Computed values

According to r2SCAN+rVV10 on r2SCAN geometries, an extra Rh atom in amorphous TiO2 (charge +1, mean over cells) (remark: not checked against measurements; a learned potential made the glass) has a barrier to migrate 10 Å from its lowest site of 2.21 eV.

At the HSE06 on r2SCAN geometries level, an excess La atom dissolved in porous OSG (SiCOH) at two methyl groups per three Si (charge q = +1, average of all cells) (remark: not checked against measurements; the glass is a bond-switching model; a lower path may be missing; a saddle is unconfirmed) shows a barrier to migrate 10 Å from its lowest site of 3.16 eV.

At the r2SCAN meta-GGA level, indium interstitial in amorphous La<sub>2</sub>Si<sub>2</sub>O<sub>7</sub> (charge q = +1, average of all cells) (remark: not checked against measurements; a learned potential made the glass; a lower path may be missing) shows a barrier to migrate 10 Å from its lowest site of 2.59 eV.

According to r2SCAN meta-GGA, zinc interstitial in amorphous La<sub>2</sub>O<sub>3</sub> (charge q = +2, average of all cells) (remark: not checked against measurements; a learned potential made the glass) has a barrier to migrate 10 Å from its lowest site of 2.12 eV.

At the PBEsol on r2SCAN geometries level, lithium interstitial in amorphous GeS<sub>2</sub> (charge q = 0, average of all cells) (remark: not checked against measurements; a learned potential made the glass; charge or spin leaves the guest in some cells; the guest binds to a flaw of the glass in some cells; the glass settles at the lowest site, which raises the barrier) shows a barrier to migrate 10 Å from its lowest site of 0.58 eV.

According to DD-PBE0 on r2SCAN geometries, rhodium interstitial in amorphous Ge<sub>2</sub>As<sub>3</sub>Se<sub>5</sub> (charge q = 0, average of all cells) (remark: not checked against measurements; a learned potential made the glass; charge or spin leaves the guest in some cells; the guest binds to a flaw of the glass in some cells; the glass settles at the lowest site, which raises the barrier) has a barrier to migrate 10 Å from its lowest site of 1.58 eV.

According to r2SCAN meta-GGA, an extra In atom in amorphous Al2O3 (charge +1, mean over cells) (remark: not checked against measurements; a learned potential made the glass; a lower path may be missing) has a barrier to migrate 10 Å from its lowest site of 3.70 eV.

At the PBEsol on r2SCAN geometries level, iridium interstitial in amorphous Y<sub>2</sub>O<sub>3</sub> (charge q = +1, average of all cells) (remark: not checked against measurements; a learned potential made the glass; a lower path may be missing) shows a barrier to migrate 10 Å from its lowest site of 3.69 eV.